DFT results

Crystal	System	Functional	Remark	Kinetic energy of the leaving fragment in the normal direction, t = 140.55 fs [eV]	Kinetic energy of the leaving fragment in the normal direction, t = 164.54 fs [eV]	Kinetic energy of the leaving fragment in the normal direction, t = 188.53 fs [eV]	Kinetic energy of the leaving fragment in the normal direction, t = 209.53 fs [eV]	Kinetic energy of the leaving fragment in the normal direction, t = 236.53 fs [eV]
rearranged form of amorphous HfO2 with F, then modified (O replaced by 2 F: 3.3 per nm²)	recoil ejection of HfF from the surface, kick along the outward normal to the group HfF as a whole, which has 1 Hf-O and 5 Hf-F bonds to the surface and whose Hf lies 2.21 Å below the highest atom, 1.19 nm² cell at 0 K, one trajectory after a recoil of 15.31 eV, the departing fragment being the kicked atoms with any ligands that hung on them, less any that have broken away	r2SCAN molecular dynamics	may be off, as the trajectory didn't conserve energy well; a learned potential made the glass	4.24	4.91	5.03	4.63	3.35